Calculated properties

Crystal; Symmetry; Case; Functional; Remark; Result
monoclinic SnSi₃O₈; C2; -2.4% biaxial strain in the (001) plane; rigid-ion Morse (force field); -; "E(ε) − E(0) 1.956 meV atom⁻¹; mean biaxial stress (tension positive) -0.957 GPa"
tetragonal Mn₆PtNiN₂; P4/mmm; +2.4% biaxial strain in the (001) plane, other dimensions held; DFT (LDA); doubtful; E(ε) − E(0) 27.40 meV atom⁻¹
monoclinic Ba₂Pd₇Hg₃O₁₄; C2/m; +2.4% uniaxial strain along [001]; PET-OMAD-S (machine-learned potential); -; "E(ε) − E(0) 3.608 meV atom⁻¹; uniaxial stress (+ tensile, − compressive) 3.542 GPa"
rhombohedral Al₂CS; R3m; -1% biaxial strain in the (0001) plane; DFT (PBEsol); -; "E(ε) − E(0) 2.796 meV atom⁻¹; mean biaxial stress (tension positive) -2.882 GPa"
rhombohedral Ta₂NbW₂C₅; R-3m; -1.5% biaxial strain in the (0001) plane; DFT (PBEsol); -; "E(ε) − E(0) 10.23 meV atom⁻¹; mean biaxial stress (tension positive) -10.24 GPa"
monoclinic TiSi₂O₆; C2; +0.75% biaxial strain in the (001) plane; rigid-ion Morse (force field); -; "E(ε) − E(0) 0.345 meV atom⁻¹; mean biaxial stress (tension positive) 0.504 GPa"
rhombohedral In₇PAs₆; R3; -1.5% biaxial strain in the (11-20) plane; GFN1-xTB (tight binding); -; "E(ε) − E(0) 2.799 meV atom⁻¹; mean biaxial stress (tension positive) -1.065 GPa"
SrPbZr2O6; I-42m; -1.5% biaxial strain in the (001) plane; DFT (PBEsol); -; "E(ε) − E(0) 5.497 meV atom⁻¹; mean biaxial stress (tension positive) -4.310 GPa"
trigonal CdZnO₂; P3m1; -0.5% biaxial strain in the (0001) plane; DFT (LDA); -; "E(ε) − E(0) 0.302 meV atom⁻¹; mean biaxial stress (tension positive) -0.732 GPa"
orthorhombic Mg₁₄AlGa; Amm2; +1.5% shear strain between [100] and [001]; CHGNet 0.3.0 (machine-learned potential); -; "E(ε) − E(0) 0.137 meV atom⁻¹; shear stress 0.133 GPa"
rhombohedral PbSiS₃; R3c; -1% uniaxial strain along [0001]; DFT (PBEsol); -; "E(ε) − E(0) 0.113 meV atom⁻¹; uniaxial stress (+ tensile, − compressive) -0.120 GPa"
monoclinic Ge₁₅Si; Pm; -1.5% uniaxial strain along [010]; GFN1-xTB (tight binding); -; "E(ε) − E(0) 1.631 meV atom⁻¹; uniaxial stress (+ tensile, − compressive) -1.457 GPa"
rhombohedral MgI₂; R-3m; +3% biaxial strain in the (0001) plane; DFT (LDA); -; "E(ε) − E(0) 10.01 meV atom⁻¹; mean biaxial stress (tension positive) 1.601 GPa"
rhombohedral LaLuAl₂O₆; R32; +1.2% biaxial strain in the (0001) plane; DFT (PBEsol); doubtful; E(ε) − E(0) 4.100 meV atom⁻¹
rhombohedral Ga₆AlSb₇; R3m; +1.6% uniaxial strain along [0001]; DFT (PBE); -; "E(ε) − E(0) 1.939 meV atom⁻¹; uniaxial stress (+ tensile, − compressive) 1.365 GPa"
orthorhombic Pb₂ZrTiO₆; Pmm2; +2.4% biaxial strain in the (010) plane; PET-MAD-S 1.6 (machine-learned potential); -; "E(ε) − E(0) 8.593 meV atom⁻¹; mean biaxial stress (tension positive) 3.895 GPa"
monoclinic Al₄As₃Sb; Cm; +0.5% biaxial strain in the (010) plane; SevenNet-l3i5+D3(BJ) (machine-learned potential); -; "E(ε) − E(0) 0.444 meV atom⁻¹; mean biaxial stress (tension positive) 0.582 GPa"
Pb2HfTiO6; P4mm; +3% biaxial strain in the (001) plane, other dimensions held; DFT (LDA); -; "E(ε) − E(0) 24.70 meV atom⁻¹; mean biaxial stress (tension positive) 9.871 GPa"
MgO; Fm-3m; +1.6% biaxial strain in the (111) plane; DFT (PBE); -; "E(ε) − E(0) 5.312 meV atom⁻¹; mean biaxial stress (tension positive) 5.707 GPa"
monoclinic Fe₃CoB₄; Pm; -2% uniaxial strain along [001]; PET-OMat-S (machine-learned potential); -; "E(ε) − E(0) 2.786 meV atom⁻¹; uniaxial stress (+ tensile, − compressive) -5.629 GPa"
GaP; R-3m; +0.5% biaxial strain in the (11-20) plane; DFT (r2SCAN); -; "E(ε) − E(0) 0.606 meV atom⁻¹; mean biaxial stress (tension positive) 0.947 GPa"
orthorhombic Zn₂CdO₃; Cmc2₁; +3% biaxial strain in the (001) plane; DFT (PBE); -; "E(ε) − E(0) 12.01 meV atom⁻¹; mean biaxial stress (tension positive) 4.530 GPa"
cubic KNaSbNbO₆; F-43m; +3% biaxial strain in the (110) plane; DFT (PBE); -; "E(ε) − E(0) 21.77 meV atom⁻¹; mean biaxial stress (tension positive) 8.865 GPa"
BaCaAl7Ga; P2; +2% biaxial strain in the (010) plane, other dimensions held; SevenNet-l3i5 (machine-learned potential); -; "E(ε) − E(0) 6.500 meV atom⁻¹; mean biaxial stress (tension positive) 2.208 GPa"
trigonal CdHgTe₂; P3m1; -1% uniaxial strain along [11-20]; DFT (PBEsol); -; "E(ε) − E(0) 0.397 meV atom⁻¹; uniaxial stress (+ tensile, − compressive) -0.365 GPa"
tetragonal CaIn₂Si₂; P4mm; +1% biaxial strain in the (001) plane; PET-MAD-S 1.6 (machine-learned potential); -; "E(ε) − E(0) 1.465 meV atom⁻¹; mean biaxial stress (tension positive) 0.816 GPa"
rhombohedral Hf₃ZrMo₈; R3m; +1.6% biaxial strain in the (0001) plane, other dimensions held; PET-OMAD-S (machine-learned potential); -; "E(ε) − E(0) 10.71 meV atom⁻¹; mean biaxial stress (tension positive) 5.935 GPa"
KCdSb; P4/nmm; +1.5% uniaxial strain along [110], other dimensions held; DFT (r2SCAN); -; "E(ε) − E(0) 0.981 meV atom⁻¹; uniaxial stress (+ tensile, − compressive) 0.602 GPa"
monoclinic Sn₂Si₃; Cm; +2% biaxial strain in the (001) plane; PET-OMat-S (machine-learned potential); -; "E(ε) − E(0) 6.958 meV atom⁻¹; mean biaxial stress (tension positive) 2.083 GPa"
tetragonal Pt₂CuAl; P4/mmm; +1% biaxial strain in the (100) plane, other dimensions held; EAM (force field); -; "E(ε) − E(0) 3.741 meV atom⁻¹; mean biaxial stress (tension positive) 4.208 GPa"
monoclinic GaAlP₂; Cm; -0.8% biaxial strain in the (001) plane; DFT (PBE); -; "E(ε) − E(0) 1.303 meV atom⁻¹; mean biaxial stress (tension positive) -1.250 GPa"
Sn2Sb2Te5; R3m; +2% biaxial strain in the (0001) plane; r²SCAN+rVV10; -; "E(ε) − E(0) 5.609 meV atom⁻¹; mean biaxial stress (tension positive) 1.316 GPa"